Computed values

Ni2Co4Ir [Cm], shear strain of +5.4% between the [100] and [010] directions / LDA / magnetization M 0.9 μ_B/atom
cubic RbPbI3 [Pm-3m] / GW (G0W0@PBE) / computed E_g (direct) 2.024 eV